TASK predicts that H interstitial near the interfaces of HfO2 on SiO2 on Si(110) (1.2 Å into the Si from interface 1, the upper (110) face of Si against SiO2, bonded to 1 O at charge +1, bonded to 1 Si at charge -1) (remark: one site in one model; its depth differs with its charge; the same calculation in HSE06 missed its lab check) has a (+1/-1) charge transition level above the Si VBM of 0.53 eV.
TASK gives an O vacancy near the interface of Si4O5N2 on Si(001) (4.7 Å into the amorphous Si4O5N2 from interface 1) (remark: one site in one model; the defect moves or rebonds away from this site; its rebonding leaves an atom further out short of a bond; the same calculation in HSE06 missed its lab check) a (+1/0) charge transition level above the Si VBM of 0.10 eV.